We ran OFR2 on a (010) slab of Ti5Ge (Cmmm) (6.4 Å thick layer) (remark: doubtful: it includes the strain energy of another functional's geometry) and found that its γ_surf is 2.1 J m⁻².

We ran PET-OMat-S (machine-learned potential) on a (010) slab of Zr3Zn4In2 (C2/m) (8.8 Å thick layer) and found that its γ_surf is 1.2 J m⁻².

When a (11-20) slab of Cr2C (R-3m) (4.1 Å thick layer) is calculated with DFT (PBEsol), the γ_surf is 3.7 J m⁻².

When a (110) slab of NiAs-type IrSn (10.4 Å thick layer) is calculated with WC (remark: doubtful: it includes the strain energy of another functional's geometry), the γ_surf is 1.3 J m⁻².

When a (100) slab of HfTi2C (Cmmm) (9.2 Å thick layer) is calculated with DFT-LDA (remark: doubtful: it includes the strain energy of another functional's geometry), the γ_surf is 2.1 J m⁻².

When a (110) slab of RuCuAl2 (Fm-3m) (4.2 Å thick layer) is calculated with MACE-MPA-0 (machine-learned potential), the γ_surf is 1.5 J m⁻².

We ran HSE03 on the (100) surface of HfTi4MoN6 (C2/m) (13.6 Å film) (remark: doubtful: it includes the strain energy of another functional's geometry) and found that its γ_surf is 2.5 J m⁻².

We ran r2SCAN meta-GGA on the (001) surface of LiCaSb (Pnma) (16.4 Å film) and found that its γ_surf is 0.8 J m⁻².

We ran DFT (PBEsol) on a (100) slab of orthorhombic perovskite CaVO3 (10.6 Å thick layer) (remark: doubtful) and found that its γ_surf is 1.2 J m⁻².

We ran r2SCAN+SOC on the (100) surface of Si2CSn (Fmm2) (16.5 Å film) (remark: doubtful: it includes the strain energy of another functional's geometry) and found that its γ_surf is 1.0 J m⁻².

When a (100) slab of PbB2Se4 (I422) (3.7 Å thick layer) is calculated with HSE06 hybrid DFT, the γ_surf is 0.3 J m⁻².

We ran HISS on a (11-20) slab of YNi4Ga2Al (R-3m) (8.0 Å thick layer) (remark: doubtful: it includes the strain energy of another functional's geometry) and found that its γ_surf is 1.7 J m⁻².

When a (110) slab of ScZrP2 (P4/mmm) (5.2 Å thick layer) is calculated with r2SCAN meta-GGA, the γ_surf is 0.9 J m⁻².

When a (11-20) slab of MgHgZn2Te4 (P3m1) (4.4 Å thick layer) is calculated with HSE06 hybrid DFT, the γ_surf is 0.2 J m⁻².

We ran PET-OMAD-S (machine-learned potential) on a (110) slab of CaLaZnIn (F-43m) (5.3 Å thick layer) and found that its γ_surf is 0.6 J m⁻².

We ran HSE06 hybrid DFT on the (100) surface of SrCa4Au2 (P21/m) (7.6 Å film) (remark: doubtful: it includes the strain energy of another functional's geometry) and found that its γ_surf is 0.6 J m⁻².

We ran TM on a (001) slab of K2NbCl2Br4 (C2/m) (5.9 Å thick layer) (remark: doubtful: it includes the strain energy of another functional's geometry) and found that its γ_surf is 0.1 J m⁻².

We ran DFT (PBEsol) on a (10-10) slab of Y3Pd2Sn3 (P-62m) (13.1 Å thick layer) and found that its γ_surf is 1.4 J m⁻².

When a (100) slab of PuOs2Si2 (I4/mmm) (8.2 Å thick layer) is calculated with MACE-MPA-0 (machine-learned potential), the γ_surf is 2.1 J m⁻².

When the (11-20) surface of Cr4AuGaC2 (P-6m2) (5.7 Å film) is calculated with MACE-MPA-0 (machine-learned potential), the γ_surf is 2.1 J m⁻².

When the (10-10) surface of SrPt2Ge (P63/mmc) (7.5 Å film) is calculated with WC (remark: doubtful: it includes the strain energy of another functional's geometry), the γ_surf is 1.5 J m⁻².

We ran r2SCAN meta-GGA on a (010) slab of HfZr2Rh3 (Immm) (8.7 Å thick layer) and found that its γ_surf is 2.1 J m⁻².

When the (0001) surface of Rh (R-3m) (19.6 Å film) is calculated with rMS-RPBEl (remark: doubtful: it includes the strain energy of another functional's geometry), the γ_surf is 2.0 J m⁻².

When a (101) slab of CaTaGe (P4/nmm) (10.8 Å thick layer) is calculated with PET-OMat-S (machine-learned potential), the γ_surf is 1.4 J m⁻².

When the (100) surface of Ga5As4Sb (I-4) (9.1 Å film) is calculated with PET-OMat-S+D3(BJ) (machine-learned potential), the γ_surf is 0.9 J m⁻².

When a (11-20) slab of MgHf2C (R-3m) (9.8 Å thick layer) is calculated with DFT (PBEsol), the γ_surf is 2.2 J m⁻².

When a (101) slab of Hf5SnSb2 (I4/mcm) (10.0 Å thick layer) is calculated with HSE06 hybrid DFT (remark: doubtful: it includes the strain energy of another functional's geometry), the γ_surf is 1.3 J m⁻².

When a (001) slab of FeB-type HfSi (Pnma) (5.2 Å thick layer) is calculated with r2SCAN meta-GGA, the γ_surf is 2.5 J m⁻².

When a (010) slab of Sr3In4Ga2 (C2/m) (7.3 Å thick layer) is calculated with HSE06 hybrid DFT (remark: doubtful: it includes the strain energy of another functional's geometry), the γ_surf is 0.7 J m⁻².

We ran PET-MAD-S 1.6 (machine-learned potential) on a (110) slab of Ta3Au (P4/mmm) (4.8 Å thick layer) and found that its γ_surf is 2.1 J m⁻².

We ran optPBE-vdW on the (001) surface of RhPt8Pd2 (C2/m) (17.8 Å film) (remark: doubtful: it includes the strain energy of another functional's geometry) and found that its γ_surf is 1.9 J m⁻².

When a (11-20) slab of Zr2O (P-3m1) (6.5 Å thick layer) is calculated with DFT (PBEsol), the γ_surf is 2.0 J m⁻².